At the rev-vdW-DF2 level, solid Ru(C11H17)(C7H5F6) (C11H17 has SMILES CCc1c(C)c(C)[c-](C)c1C, C7H5F6 has SMILES C=C(C=C([CH2-])C(F)(F)F)C(F)(F)F) (molecular crystal, space group P21, 2 formula units per primitive cell) (remark: this method missed its lab check on differences between like compounds; this functional's sublimation energies depend on the pseudopotentials) shows a static sublimation energy without vibrational contributions of 111.9 kJ mol⁻¹, a ΔH_subl at 298 K (est., static energy less 2RT) of 106.9 kJ mol⁻¹, an energy required to separate the crystal into isolated molecules frozen at their crystal geometry of 119.6 kJ mol⁻¹ and a ΔE_intra (crystal conformation → relaxed gas-phase conformation) of -7.8 kJ mol⁻¹.
At the r2SCAN-D4//PBE0-D3(BJ) level, the gas-phase reaction RhCp(CO)(CNMe) → RhCp(CO) + CNMe (CNMe: methyl isocyanide) (remark: not checked against measurements; the program warned about an electronic state; a ground state's spin is unsure) shows a bond dissociation enthalpy at 298 K of 248.3 kJ mol⁻¹.
At the RPBE//rev-vdW-DF2 level, AlH3(N(CH3)3) adsorbed on Al/Ni-terminated NiAl(110) precovered with 2.4 acac per nm² (1.64 nm² cell, acac: acetylacetonate) (remark: the same calculation in rev-vdW-DF2 missed its lab check on clean surfaces) shows a chemisorption or physisorption energy (negative if bound) of 0.09 eV.
According to DFT-r2SCAN, a Zn atom (bonded to 4 O; to 5 O without the defect; 2.50 Å from the defect) at an O vacancy holding one H (charge -1; as H on metal; the missing O was bonded to 2 Ga and 1 Zn; nearest metals Ga at 1.9 Å, Zn at 2.5 Å, Ga at 2.9 Å, Ga at 3.1 Å and In at 3.6 Å) in InGaZnO4 (amorphous) (remark: such values missed their lab check; a learned potential made the glass; metals trap two of the electrons, and in HSE06 such forms are almost never as stable as charge +1; includes a lasting rearrangement of the glass) has a QCC C_Q for Zn-67 of 21.9 MHz and a quadrupolar asymmetry of 0.43.
At the PBE0-D3(BJ) level, the gas-phase reaction InH3 + NH3 → InH2(NH2) + H2 (remark: not checked against measurements; the barrier from the reactants' complex may be much higher) shows a ΔH‡ (298 K), one step, relative to separated reactants of 64.4 kJ mol⁻¹ and an entropy of activation at 298 K and 1 bar (elementary step, from separated reactants) of -131 J/(mol K).
According to RPBE//rev-vdW-DF2, AlH2(CH3O)_ads → AlH(CH3O)_ads + H_ads on aluminum-terminated Al3Ta(110) (remark: the top lies below the separated reactants or products) has an activation energy (Ea) relative to the adsorbed reactant state of 0.47 eV and a transition-state energy relative to the gas-phase reactant of -1.37 eV.
According to DFT-HSE06, Si:HfO2, tetragonal P42/nmc, 6.25% cation-site substitution, dopants ordered into adjacent cation planes in turn perpendicular to the polar-phase c axis (Hf30Si2O64 periodic cell, no epitaxial constraint, relaxed lattice) (remark: not checked against measurements; the tetragonal cell is distorted, and is tetragonal only on average; the cell is held, and may deform if free) has an average ion-clamped dielectric constant ε∞ of 4.35.
According to RPA+rSE@PBEsol//r2SCAN+rVV10, NH3 on α-quartz SiO2(0001) with 9.7 geminal silanols per nm² (undissociated, 0.70 molecules/nm²) (remark: the same calculation in CCSD(T)-corrected RPA+rSE missed its lab check) has an E_slab+ads − E_slab − E_ads,free of -0.52 eV.